Simulation summary

Compound & Symmetry & Theory & Result \\
\hline
orthorhombic CsRbPaF$_7$ & #67 & r2SCAN+rVV10 & heat of formation -3.7 eV/atom \\
hexagonal NiMn$_2$Se$_3$ & #193 & r2SCAN & volume 19 Å^3/atom \\
Tl2SeO3 & Cm & r2SCAN+rVV10 & heat of formation -0.9 eV/atom \\
hexagonal Ca$_2$BeSi$_3$ & #191 & r2SCAN & heat of formation -0.5 eV/atom \\
rhombohedral CsNa$_{11}$Th$_6$F$_{36}$ & #146 & r2SCAN & D$_{calc}$ 5.35 g/cm³; formation energy with respect to competing phases 27 meV atom⁻¹; E$_{coh}$ 5.29 eV/atom \\
orthorhombic K$_2$VAs$_2$ & #72 & r2SCAN & heat of formation -0.7 eV/atom \\
orthorhombic MgHPO$_3$·H$_2$O & #31 & PBE & calculated E$_{gap}$ 6.0 eV \\
RbMnFeF6 & F-43m & HSE06 & calculated minimum direct band gap 3.50 eV; D$_{calc}$ 3.79 g/cm³ \\